Simulation summary

[r2SCAN meta-GGA] Zr₂NbCu [P4/mmm, no. 123]: absorption cross section per unit volume of a small sphere in water from 400 to 700 nm = 16 μm²/μm³, absorption cross section per unit volume of a small sphere in water from 700 to 1350 nm = 4.3 μm²/μm³